Calculated properties

compound, symmetry, theory, remark, ω_max(Γ) [1/cm], measured
BaSnO3 (barium tin oxide), R-3, r2SCAN, without LO-TO splitting, 610, "BaSnO3 (cubic perovskite, Pm-3m): highest zone-centre phonon = 723 cm⁻¹ (single crystal, LO3 mode, flux-grown, far-IR spectroscopy)"